Computed values

orthorhombic Pd-Sn compound PdSn₅ [Fmmm, no. 69], Bi-for-Sn substitution (site 1 of 3), 1 out of 20
functional: mBEEF
mean density of states in a window of roughly ±0.4 eV centred on EF: 0.417 states/eV per atom

tetragonal magnesium nickel phosphide (MgNi₄P₂) [P4₂/mnm, no. 136]
functional: DFT-PBEsol
mean density of states in a window of roughly ±0.4 eV centred on EF: 0.521 states/eV per atom

CdSbSe2I [C2/m], (100) surface, 13.5 Å film
functional: HISS+SOC
CBM depth below vacuum: 4.56 eV

orthorhombic calcium zirconium oxide (Ca₂ZrO₄) [Pbam, no. 55], (010) surface, slab thickness = 4.9 Å
functional: HSEsol
remark: doubtful: it includes the strain energy of another functional's geometry
surface energy: 1.29 J/m2

rhombohedral Mo-Co-Al compound Mo₃Co₃Al₂(10-10) surface [R32, no. 155], slab thickness = 6.0 Å
functional: SOGGA
mean density of states in a window of roughly ±0.2 eV centred on EF: 1.181 states/eV per atom

orthorhombic Ru-Cu-Al compound Ru₅CuAl₆ [Immm, no. 71], neutral N interstitial, supercell of 24 atoms
functional: hybrid DFT (HSE06)
mean density of states in a window of roughly ±0.4 eV centred on EF: 0.200 states/eV per atom

cubic Co-Al compound Co₇Al [Fm-3m, no. 225], neutral B interstitial, supercell of 32 atoms
functional: DFT (r2SCAN)
mean density of states in a window of roughly ±0.4 eV centred on EF: 0.764 states/eV per atom
spin polarization near the Fermi level: -62.11 %
largest single-site spin moment (m_max): 1.930 μB

Cs2ThI4Br2 [I4/mmm]
functional: DFT (r2SCAN)
remark: doubtful
CBM effective mass: 1.45 m₀

hexagonal zirconium diselenide [P6₃mc, no. 186], 2D form, 3L
functional: r²SCAN+D3(BJ)
directionally averaged hole effective mass (harmonic mean): 0.204 m₀

orthorhombic Ru-Co-Rh-Al compound Ru₃CoRh₂Al₆ [Cmmm, no. 65], Pt-for-Co substitution, 1 out of 4
functional: AM05
mean density of states in a window of roughly ±0.4 eV centred on EF: 0.480 states/eV per atom

tetragonal manganese nickel sulfide (Mn₅NiS₈) [I-4m2, no. 119], Zn-for-Mn substitution (4-fold site), 1 out of 10
functional: vdW-DF-cx
remark: doubtful: it includes the strain energy of another functional's geometry
energy of substitution: -0.34 eV

MoPt12In3 [P4/mmm], neutral Pt vacancy (site 2 of 5), 32-atom cell
functional: DFT (r2SCAN)
average outward displacement of the defect's nearest neighbors: -0.022 Å
maximum displacement of a host atom from its unrelaxed position: 0.037 Å